harmonic transition-state theory on r2SCAN+rVV10//rev-vdW-DF2 predicts that the dissociation of adsorbed BH₃ to adsorbed BH₂ and H on Mo(321) with 1.8 preadsorbed acetylacetonate ligands per nm² (1.67 nm² cell, acac: acetylacetonate) (remark: the same calculation in rev-vdW-DF2 missed its lab check on clean surfaces' barriers; the layer has a lower arrangement that the search missed; any barrier to entering the layer is left out) has a log10 of the reaction probability per collision from the gas (300 °C, if the layer doesn't block it) of 0.0.